DFT results

Formula, Symmetry, Method, Result
Ni3In2 intermetallic, R-3m, derived from the RPA on formation and cohesion (on PBEsol's orbitals), compound E_f per In atom (RPA) -0.39 eV
cesium manganese tungsten bromide (CsMnWBr6), F-43m, DFT-HSE06, calculated Eg^dir 1.92 eV
platinum telluride (Pt2Te3), R-3m, r2SCAN+rVV10, mass density 10.70 g/cm³; E_hull (compound itself excluded from the hull) -2 meV atom⁻¹; cohesive energy 4.37 eV per atom; D(EF) 0.26 per eV per atom
iron niobium bromide (FeNbBr6), C2, r2SCAN+U, highest magnetic moment on any atom 3.59 μ_B; magnetisation μ0M 0.14 T; min(E_non-FM) − EFM -8 meV per magnetic atom
LiMg2Ni5B, I4mm, DFT-r2SCAN, mean atomic volume 11.5 A^3/atom
Ca3La3Lu3Ir, P63/mmc, DFT-r2SCAN, mean atomic volume 34.6 A^3/atom
wolframite-type scandium orthotantalate, P2/c, DFT-HSE06, calculated band gap 5.81 eV
beryllium titanium nitride (BeTiN2), P6_3mc, r2SCANh, mean atomic volume 8.8 A^3/atom